DFT results

formula & symmetry & functional & result \\
\hline
Tl$_{4}$BrCl$_{3}$ & No. 47 & r²SCAN+rVV10 & electron effective mass m$_{n}$* (density of states) 0.28 mₑ; N$_{c}$ at 300 K 3.7e+18 per cm³; E$_{CB2}$ − E$_{CB1}$ 0.08 eV; hole effective mass m$_{h}$* 0.47 mₑ; hole DOS effective mass 0.51 mₑ; 300 K effective density of valence-band states N$_{V}$ 9.1e+18 per cm³ \\
MoAlO$_{3}$ & No. 11 & r²SCAN+U & electron effective mass m$_{n}$* (density of states) 0.81 mₑ; N$_{c}$ at 300 K 1.8e+19 per cm³; gap to the next-higher conduction band in the same spin channel 0.06 eV; hole effective mass m$_{h}$* 4.7 mₑ; hole DOS effective mass 6.6 mₑ; 300 K effective density of valence-band states N$_{V}$ 4.2e+20 per cm³ \\
C$_{4}$H$_{2}$ClN$_{3}$O$_{2}$ & No. 33 & r²SCAN+rVV10 & electron effective mass m$_{n}$* (density of states) 9.2 mₑ; N$_{c}$ at 300 K 7e+20 per cm³; E$_{CB2}$ − E$_{CB1}$ 0.00 eV; hole effective mass m$_{h}$* 8.5 mₑ; hole DOS effective mass 10 mₑ; 300 K effective density of valence-band states N$_{V}$ 8.4e+20 per cm³ \\
CuAcSrO$_{4}$ & No. 63 & r2SCAN & electron effective mass m$_{n}$* (density of states) 2.0 mₑ; N$_{c}$ at 300 K 7.1e+19 per cm³; gap to the next-higher conduction band in the same spin channel 0.23 eV; hole effective mass m$_{h}$* 0.44 mₑ; hole DOS effective mass 1.5 mₑ; 300 K effective density of valence-band states N$_{V}$ 4.7e+19 per cm³ \\
InScBa$_{2}$S$_{5}$ & No. 36 & r²SCAN+rVV10 & electron effective mass m$_{n}$* (density of states) 0.73 mₑ; N$_{c}$ at 300 K 1.6e+19 per cm³; E$_{CB2}$ − E$_{CB1}$ 0.19 eV; hole effective mass m$_{h}$* 1.9 mₑ; hole DOS effective mass 2.4 mₑ; 300 K effective density of valence-band states N$_{V}$ 9.1e+19 per cm³ \\
MoPb$_{2}$CsF$_{8}$ & No. 2 & r²SCAN+U & electron effective mass m$_{n}$* (density of states) 0.90 mₑ; N$_{c}$ at 300 K 2.1e+19 per cm³; gap to the next-higher conduction band in the same spin channel 0.47 eV; hole DOS effective mass 18 mₑ; 300 K effective density of valence-band states N$_{V}$ 1.9e+21 per cm³; VB1–VB2 splitting in the spin channel of the VBM 0.12 eV \\
Ba$_{3}$GeO & No. 140 & r²SCAN+rVV10 & electron effective mass m$_{n}$* (density of states) 0.34 mₑ; N$_{c}$ at 300 K 4.9e+18 per cm³; E$_{CB2}$ − E$_{CB1}$ 0.01 eV; hole effective mass m$_{h}$* 0.24 mₑ; hole DOS effective mass 0.58 mₑ; 300 K effective density of valence-band states N$_{V}$ 1.1e+19 per cm³ \\
CsCd2ScBr8 & C2/m & r²SCAN+rVV10 & electron effective mass m$_{n}$* (density of states) 1.8 mₑ; N$_{c}$ at 300 K 6.2e+19 per cm³; E$_{CB2}$ − E$_{CB1}$ 0.40 eV; hole effective mass m$_{h}$* 2.2 mₑ; hole DOS effective mass 2.9 mₑ; 300 K effective density of valence-band states N$_{V}$ 1.3e+20 per cm³ \\
1T-HfS2 & P-3m1 & r²SCAN+rVV10 & electron effective mass m$_{n}$* (density of states) 2.2 mₑ; N$_{c}$ at 300 K 8e+19 per cm³; E$_{CB2}$ − E$_{CB1}$ 2.72 eV; hole effective mass m$_{h}$* 0.79 mₑ; hole DOS effective mass 2.9 mₑ; 300 K effective density of valence-band states N$_{V}$ 1.3e+20 per cm³ \\
K$_{2}$ZnCr$_{2}$O$_{8}$·2H$_{2}$O & No. 15 & r2SCAN & electron effective mass m$_{n}$* (density of states) 8.9 mₑ; N$_{c}$ at 300 K 6.7e+20 per cm³; E$_{CB2}$ − E$_{CB1}$ 0.00 eV; hole effective mass m$_{h}$* 10 mₑ; hole DOS effective mass 8.0 mₑ; 300 K effective density of valence-band states N$_{V}$ 5.7e+20 per cm³ \\
RbSrHgBi & F-43m & r²SCAN+rVV10 & electron effective mass m$_{n}$* (density of states) 1.5 mₑ; N$_{c}$ at 300 K 4.6e+19 per cm³; E$_{CB2}$ − E$_{CB1}$ 0.96 eV; hole effective mass m$_{h}$* 0.42 mₑ; hole DOS effective mass 2.5 mₑ; 300 K effective density of valence-band states N$_{V}$ 1e+20 per cm³ \\
NpBi$_{3}$Cs$_{3}$Se$_{8}$ & No. 166 & r²SCAN+rVV10 & electron effective mass m$_{n}$* (density of states) 6.9 mₑ; N$_{c}$ at 300 K 4.5e+20 per cm³; gap to the next-higher conduction band in the same spin channel 0.00 eV; hole effective mass m$_{h}$* 0.93 mₑ; hole DOS effective mass 0.98 mₑ; 300 K effective density of valence-band states N$_{V}$ 2.4e+19 per cm³ \\
CdBr$_{2}$ & No. 186 & r²SCAN+rVV10 & electron effective mass m$_{n}$* (density of states) 0.29 mₑ; N$_{c}$ at 300 K 3.8e+18 per cm³; E$_{CB2}$ − E$_{CB1}$ 1.04 eV; hole effective mass m$_{h}$* 2.9 mₑ; hole DOS effective mass 11 mₑ; 300 K effective density of valence-band states N$_{V}$ 9.3e+20 per cm³ \\
RbMg2Cd2As3 & R-3m & r²SCAN+rVV10 & electron effective mass m$_{n}$* (density of states) 0.084 mₑ; N$_{c}$ at 300 K 6.1e+17 per cm³; E$_{CB2}$ − E$_{CB1}$ 0.22 eV; hole effective mass m$_{h}$* 0.40 mₑ; hole DOS effective mass 0.92 mₑ; 300 K effective density of valence-band states N$_{V}$ 2.2e+19 per cm³ \\
CoMgSrF$_{6}$ & No. 163 & r²SCAN+U & electron effective mass m$_{n}$* (density of states) 30 mₑ; N$_{c}$ at 300 K 4.2e+21 per cm³; gap to the next-higher conduction band in the same spin channel 0.00 eV; energy of the opposite-spin conduction band minimum above the CBM 0.77 eV; hole DOS effective mass 28 mₑ; 300 K effective density of valence-band states N$_{V}$ 3.8e+21 per cm³ \\
Tl$_{3}$CoN$_{6}$O$_{12}$ & No. 202 & r²SCAN+U & electron effective mass m$_{n}$* (density of states) 6.1 mₑ; N$_{c}$ at 300 K 3.8e+20 per cm³; E$_{CB2}$ − E$_{CB1}$ 0.00 eV; hole effective mass m$_{h}$* 0.99 mₑ; hole DOS effective mass 2.5 mₑ; 300 K effective density of valence-band states N$_{V}$ 9.7e+19 per cm³ \\
GaIn$_{2}$LiF$_{6}$ & No. 225 & r2SCAN & electron effective mass m$_{n}$* (density of states) 1.2 mₑ; N$_{c}$ at 300 K 3.2e+19 per cm³; E$_{CB2}$ − E$_{CB1}$ 1.21 eV; hole effective mass m$_{h}$* 1.7 mₑ; hole DOS effective mass 3.8 mₑ; 300 K effective density of valence-band states N$_{V}$ 1.9e+20 per cm³ \\
SnZnO$_{3}$ & No. 167 & r2SCAN & electron effective mass m$_{n}$* (density of states) 0.21 mₑ; N$_{c}$ at 300 K 2.5e+18 per cm³; E$_{CB2}$ − E$_{CB1}$ 4.47 eV; hole effective mass m$_{h}$* 2.5 mₑ; hole DOS effective mass 5.6 mₑ; 300 K effective density of valence-band states N$_{V}$ 3.3e+20 per cm³ \\
C$_{22}$H$_{36}$CuN$_{6}$O$_{12}$ & No. 2 & r²SCAN+rVV10 & electron effective mass m$_{n}$* (density of states) 6.9 mₑ; N$_{c}$ at 300 K 4.5e+20 per cm³; gap to the next-higher conduction band in the same spin channel 1.20 eV; energy of the opposite-spin conduction band minimum above the CBM 1.25 eV; hole DOS effective mass 12 mₑ; 300 K effective density of valence-band states N$_{V}$ 1e+21 per cm³ \\
NpNaRb$_{2}$O$_{4}$ & No. 10 & r2SCAN & electron effective mass m$_{n}$* (density of states) 16 mₑ; N$_{c}$ at 300 K 1.5e+21 per cm³; gap to the next-higher conduction band in the same spin channel 0.04 eV; energy of the opposite-spin conduction band minimum above the CBM 0.39 eV; hole effective mass m$_{h}$* 19 mₑ; hole DOS effective mass 14 mₑ \\
HgP2 & Pna21 & r2SCAN & electron effective mass m$_{n}$* (density of states) 0.97 mₑ; N$_{c}$ at 300 K 2.4e+19 per cm³; E$_{CB2}$ − E$_{CB1}$ 0.00 eV; hole effective mass m$_{h}$* 0.49 mₑ; hole DOS effective mass 1.1 mₑ; 300 K effective density of valence-band states N$_{V}$ 3e+19 per cm³ \\
Ag3Ga2AlSe6 & I-4 & r2SCAN & electron effective mass m$_{n}$* (density of states) 0.13 mₑ; N$_{c}$ at 300 K 1.2e+18 per cm³; E$_{CB2}$ − E$_{CB1}$ 1.37 eV; hole effective mass m$_{h}$* 0.77 mₑ; hole DOS effective mass 0.89 mₑ; 300 K effective density of valence-band states N$_{V}$ 2.1e+19 per cm³ \\
Ca$_{2}$Mg(NO$_{3}$)$_{6}$·12H$_{2}$O & No. 148 & r²SCAN+rVV10 & electron effective mass m$_{n}$* (density of states) 18 mₑ; N$_{c}$ at 300 K 1.9e+21 per cm³; E$_{CB2}$ − E$_{CB1}$ 0.00 eV; hole DOS effective mass 36 mₑ; 300 K effective density of valence-band states N$_{V}$ 5.5e+21 per cm³; energy offset between the first and second valence bands 0.00 eV \\
Pr4Si3S12 & R3c & r2SCAN & electron effective mass m$_{n}$* (density of states) 2.9 mₑ; N$_{c}$ at 300 K 1.3e+20 per cm³; E$_{CB2}$ − E$_{CB1}$ 0.34 eV; hole effective mass m$_{h}$* 2.7 mₑ; hole DOS effective mass 3.0 mₑ; 300 K effective density of valence-band states N$_{V}$ 1.3e+20 per cm³ \\